[DFT-PBE] cubic TiBaO3 (Pm-3m), +2% (001) biaxial strain: D_calc = 5.807 g cm⁻³, ⟨dNN⟩ = 2.184 angstrom, distance from barium to the closest atom in its first coordination shell = 2.852 angstrom, longest Ba–X distance (X = first-shell neighbor) = 2.900 angstrom, out-of-plane strain ε⊥ for the (001) orientation = -1.372 %; vs measured: unstrained TiBaO3 (cubic, Pm-3m): density = 6.02 g/cm³
[PBE+D3(BJ)] 1T-HfSe2 (P-3m1), -0.75% biaxial strain in the (0001) plane: out-of-plane strain ε⊥ for the (0001) orientation = 0.280 %
[PBEsol0] HfPb3F10 (Pmmm): calculated energy gap = 5.18 eV
[DFT-PBEsol] CaPbZr2S6 (Pmm2) (remark: doubtful): harmonic average of the effective mass of holes over crystal directions = 0.750 m_0